First-principles data

Task: estimate the r²SCAN+rVV10 result for a single Zn adatom on Ru(0001), with a full layer of H in fcc hollows.
Answer: adatom–H bond length (shortest) at the lowest-barrier diffusion transition state 2.09 Å, height h at the TS of the most favorable hop, above the top atom of the clean surface 1.49 Å, net Bader charge at the saddle point of the lowest-energy hopping path 0.33 e and magnitude of the adatom's Hirshfeld spin moment at the transition state of the lowest-barrier hop 0.37 μB